{"formula": "phosphonium bromide", "sg": "P4/nmm", "xc": "rVV10", "lowest optical phonon at the zone centre (negative if imaginary) [cm⁻¹]": 60.33}
{"formula": "RbAuICl", "sg": "R3m", "xc": "SevenNet-0 (machine-learned potential)", "remark": "without LO-TO splitting", "top optical phonon [cm-1]": 299}
{"formula": "SrGaAlS4", "sg": "P4/nbm", "xc": "DFT (LDA)", "theoretical band gap [eV]": 2.44}
{"formula": "scheelite-type hafnium germanate", "case": "under biaxial strain of +2.4% in the (001) plane", "xc": "DFT-r2SCAN", "lowest optical phonon at the zone centre (negative if imaginary) [cm⁻¹]": 138.6, "mean electronic relative permittivity": 4.405, "long-wavelength refractive index (mean over directions)": 2.099, "birefringence (extraordinary less ordinary index)": -0.073}
{"formula": "ordered InTe₀.₂₅Se₀.₅S₀.₂₅", "sg": "Pm", "xc": "rVV10", "remark": "doubtful: the gap is so narrow that the bands may be crossed or inverted", "theoretical band gap [eV]": 0.09}
{"formula": "LiIrS₂ (lithium iridium sulfide)", "sg": "P3̄m1", "xc": "rev-vdW-DF2", "elastic Debye temperature [K]": 337.4}
{"formula": "ordered ZnGa₁.₅Al₀.₅O₄", "sg": "R3̄m", "xc": "DFT-r2SCAN", "mean electron mass [m_e]": 0.29}
{"formula": "V-Mo compound VMo₃", "sg": "Fm3̄m", "xc": "DFT-HSE06", "density of states within about 0.2 eV of the Fermi level [states/eV per atom]": 0.389, "mean Fermi velocity [10⁵ m/s]": 8.130, "shear modulus (Hill average) [GPa]": 112.4, "Young's modulus (Hill average) [GPa]": 296.4, "elastic constant C11 [GPa]": 498.8, "elastic constant C12 [GPa]": 158.8}
{"formula": "Hf₃TaBi₂P₂ (hafnium tantalum bismuth phosphide)", "sg": "P3m1", "xc": "PET-OMAD-S (machine-learned potential)", "lowest optical phonon at the zone centre (negative if imaginary) [cm⁻¹]": 65.03}
{"formula": "AgSn4", "sg": "Ccce", "xc": "DFT (LDA)", "energy of formation [eV/atom]": 0.01}
{"formula": "Na₂YScSe₃S", "sg": "Pm", "xc": "DFT-HSE06", "hole mass (harmonic mean over directions) [m_e]": 0.446, "shear modulus (Hill average) [GPa]": 29.21, "Young's modulus (Hill average) [GPa]": 71.94, "highest zone-centre vibration of the computed cell [cm⁻¹]": 279.6, "energy of mixing from Na2YScSe4 and Na2YScS4 in the P2/m structure [meV/atom]": 2.171, "Poisson's ratio (Hill average)": 0.231}
{"formula": "YNbGe (yttrium niobium germanide)", "sg": "P4/nmm", "xc": "PET-MAD-S 1.6 (machine-learned potential)", "remark": "doubtful: the cell is unstable against strain in DFT", "shear modulus (Hill average) [GPa]": 32.02, "Young's modulus (Hill average) [GPa]": 85.17, "elastic constant C11 [GPa]": 114.5, "elastic constant C12 [GPa]": 107.8, "elastic constant C13 [GPa]": 44.12, "elastic constant C33 [GPa]": 134.9}
{"formula": "La6MnZnN2", "sg": "I4/mmm", "case": "+1.2% biaxial strain in the (110) plane", "xc": "MACE-MPA-0 (machine-learned potential)", "volume [Å³/atom]": 25.0}
{"formula": "zinc-blende gallium antimonide", "case": "under biaxial strain of -1.5% in the (110) plane", "xc": "DFT-PBEsol", "volume [Å³/atom]": 27.9}
{"formula": "Hf₃ON", "sg": "R3m", "xc": "MACE-MPA-0 (machine-learned potential)", "shear modulus (Hill average) [GPa]": 86.65, "Young's modulus (Hill average) [GPa]": 221.7, "elastic constant C11 [GPa]": 304.7, "elastic constant C12 [GPa]": 125.8, "elastic constant C13 [GPa]": 101.4, "elastic constant C33 [GPa]": 250.0}
{"formula": "ordered Ga₀.₅Al₀.₅P", "sg": "R3m", "case": "under biaxial strain of +0.75% in the (0001) plane", "xc": "PET-OMAD-S (machine-learned potential)", "volume [Å³/atom]": 20.5}
{"formula": "SnGe7C4", "sg": "P3m1", "xc": "DFT-r2SCAN", "volume [Å³/atom]": 16.0}
{"formula": "elpasolite K₂LiAlH₆", "case": "under biaxial strain of -0.8% in the (001) plane", "xc": "DFT-r2SCAN", "remark": "without LO-TO splitting", "top optical phonon [cm-1]": 1526}
{"formula": "In6GaP3As4", "sg": "R3m", "xc": "PET-OMat-S (machine-learned potential)", "shear modulus (Hill average) [GPa]": 28.76, "Young's modulus (Hill average) [GPa]": 73.14, "elastic constant C11 [GPa]": 96.46, "elastic constant C12 [GPa]": 33.75, "elastic constant C13 [GPa]": 28.32, "elastic constant C33 [GPa]": 106.8}
{"formula": "MgSc2HfN4", "sg": "P2/m", "case": "+3% uniaxial strain along [100], other dimensions held", "xc": "DFT-r2SCAN", "lowest optical phonon at the zone centre (negative if imaginary) [cm⁻¹]": 104.2}
{"formula": "Ba-Sr-Ag-Bi compound BaSrAgBi", "sg": "F4̄3m", "case": "under biaxial strain of +3% in the (111) plane", "xc": "DFT-r2SCAN", "lowest optical phonon at the zone centre (negative if imaginary) [cm⁻¹]": 42.17}
{"formula": "ordered In₀.₅Al₀.₅Si", "sg": "P4/mmm", "xc": "RPA@r2SCAN", "energy of formation [eV/atom]": 0.38}
{"formula": "Ti-Ni-Au compound Ti₂NiAu", "sg": "P4mm", "xc": "WC", "remark": "doubtful: it includes the strain energy of another functional's geometry", "energy of formation [eV/atom]": -0.39}
{"formula": "Al3P2As", "sg": "I-4m2", "case": "-0.5% biaxial strain in the (110) plane", "xc": "DFT (LDA)", "energy relative to the unstrained cell [meV/atom]": 0.420, "mean in-plane stress, positive in tension [GPa]": -0.628}
{"formula": "CsAgCdO2", "sg": "C2/m", "xc": "DFT-HSE06", "lowest optical phonon at the zone centre (negative if imaginary) [cm⁻¹]": 17.42}
{"formula": "Cu₄SnTe₄ (copper tin telluride)", "sg": "I4̄2m", "xc": "r2SCAN+SOC", "energy of formation [eV/atom]": 0.00}
{"formula": "Tl₂SCl₆", "sg": "Immm", "xc": "PET-MAD-S 1.6 (machine-learned potential)", "bulk modulus [GPa]": 19}
{"formula": "La7Al", "sg": "Fm-3m", "case": "on the lattice of La7In", "xc": "DFT-HSE06", "density of states within about 0.2 eV of the Fermi level [states/eV per atom]": 1.044}
{"formula": "β-strontium bromide", "sg": "Fm3̄m", "xc": "DFT-HSE06", "remark": "without LO-TO splitting", "top optical phonon [cm-1]": 110}
{"formula": "ordered MgPbS₁.₅Se₀.₅", "sg": "R3m", "xc": "PET-OMat-S (machine-learned potential)", "energy of formation [eV/atom]": -0.83}
{"formula": "ordered Sc₀.₅Al₀.₅N", "sg": "R3m", "case": "under 4 GPa", "xc": "DFT (LDA)", "remark": "doubtful", "hole mass (harmonic mean over directions) [m_e]": 3.641}
{"formula": "Sr-La-Ir compound SrLaIr", "sg": "Cmcm", "case": "in the SrLaCo lattice", "xc": "DFT-HSE06", "density of states within about 0.2 eV of the Fermi level [states/eV per atom]": 0.562}